Simulation summary

When Nb<sub>4</sub>O<sub>5</sub> (space group P4<sub>2</sub>/nmc, no. 137) is calculated with vdW-DF-cx, the electronic DOS in a window of about ±0.4 eV centered on the Fermi energy is 0.321 states/eV per atom.
We ran HSE06 on TaNb7N12 (space group Pm) (remark: doubtful: the cells may differ in a second way, such as a distortion that only some of them made, so their differences needn't come from the stated change) and found that its electronic DOS in a window of about ±0.4 eV centered on the Fermi energy is 0.203 states/eV per atom.
When Pd substituting for Pt in BaPtGe3 (space group I4mm) (1 in 5) is calculated with r2SCAN, the electronic DOS in a window of about ±0.4 eV centered on the Fermi energy is 0.328 states/eV per atom.
When the neutral point defect W<sub>Si</sub> (next to 1 Mo, 4 Nb and 5 Si) in Nb<sub>2</sub>WMoSi<sub>8</sub> (space group Cmm2, no. 35) (36-atom simulation cell) is calculated with SG4, the electronic DOS in a window of about ±0.4 eV centered on the Fermi energy is 0.288 states/eV per atom.